DFT results

Q: What does GGA-PBEsol give for tetragonal Al1 N3 Sc1 Y1 (I4mm, #107)?
A: The calculated min. direct gap is 0.417 eV.

Q: What does GGA-PBE give for orthorhombic Br3 S2 Sb1 Sn2 (Cmc21, #36)?
A: The calculated electronic band gap is 0.83 eV.